DFT results

When Te(10$\bar{1}$0) on a ZnSnAs$_{2}$(101) substrate is calculated with r²SCAN+rVV10, the work of separation per unit area is 0.517 J/m^2, the minimum interfacial distance is 2.57 Å and the dipole-induced potential shift at the interface is 0.0948 eV.

When LaSeF(10$\bar{1}$0) on a PbS(100) substrate is calculated with r²SCAN+rVV10, the work of separation per unit area is 0.443 J/m^2, the minimum interfacial distance is 2.79 Å and the dipole-induced potential shift at the interface is 0.0850 eV.

We ran r²SCAN+rVV10 on R-3c IrF3(0001) on R-3c Ga2O3(0001), fit 2 and found that its work of separation per unit area is 2.28 J/m^2, its minimum interfacial distance is 1.90 Å and its dipole-induced potential shift at the interface is 2.21 eV.

When SnS$_{2}$(0001) on a ZnO(0001)B substrate, coincidence cell 2 is calculated with r²SCAN+rVV10, the work of separation per unit area is 0.635 J/m^2 and the minimum interfacial distance is 2.27 Å.

We ran r²SCAN+rVV10 on Pd(111) on an AlInAs$_{2}$(100) [zincblende (110)] substrate, coincidence cell 4 (remark: this method failed a lab check: work of separation) and found that its work of separation per unit area is 2.50 J/m^2.

When LaPd$_{3}$(100) on a monoclinic MoTe$_{2}$(001) substrate is calculated with r²SCAN+rVV10, the work of separation per unit area is 1.46 J/m^2, the minimum interfacial distance is 2.57 Å and the contact potential difference V$_{CPD}$ is 0.0368 eV.

We ran r²SCAN+rVV10 on P63/mmc Ta4AlC3(0001) on F-43m ZnS(100), fit 2 (remark: this method failed a lab check: work of separation) and found that its work of separation per unit area is 2.67 J/m^2.

When SrHCl(001) on a Li$_{3}$P(10$\bar{1}$1) substrate is calculated with r²SCAN+rVV10, the work of separation per unit area is 0.542 J/m^2, the minimum interfacial distance is 2.36 Å and the dipole-induced potential shift at the interface is 0.470 eV.

We ran r²SCAN+rVV10 on TiGa$_{3}$(001) on a Ni$_{3}$Sn$_{4}$(001) substrate and found that its work of separation per unit area is 2.48 J/m^2, its minimum interfacial distance is 2.36 Å and its contact potential difference V$_{CPD}$ is -0.198 eV.

When Fm-3m BaO(100) on I41/amd TiO2(112) is calculated with r²SCAN+rVV10, the work of separation per unit area is 0.629 J/m^2, the minimum interfacial distance is 2.79 Å and the dipole-induced potential shift at the interface is -1.91 eV.

When CaO$_{2}$(001) on a NaRhO$_{2}$(0001) substrate is calculated with r²SCAN+rVV10, the work of separation per unit area is 0.494 J/m^2, the minimum interfacial distance is 2.42 Å and the dipole-induced potential shift at the interface is 0.475 eV.

We ran r²SCAN+rVV10 on Ta$_{2}$GaC(0001) on a WS$_{2}$(0001) substrate (remark: this method failed a lab check: work of separation) and found that its work of separation per unit area is 2.17 J/m^2.